{"compound": "Si on the W site at the coincidence interface between tetragonal WSi2(110) and Ti-terminated TiN(111)", "system": "0.71 nm² per antisite atom, 4:9 surface unit cells, rotation angle 0.2°, misfit strains of 1.2% and 0.4% taken up by TiN", "method": "r2SCAN", "remark": "not checked against measurements; an idealized interface, with no sites tried inside the TiN; the conductor would break within itself first", "free-surface segregation energy from a substitutional site in bulk WSi2 (negative if bound) (antisite atom on the TiN fracture surface) [eV]": -4.82}